Calculated properties

We ran DFT-r2SCAN on HoFe4Al8 (space group I4/mmm) (remark: 4f moments left out) and found that its log-log slope of magnetic moment versus volume is 1.54 and its bulk modulus −V(∂P/∂V) is 119 GPa.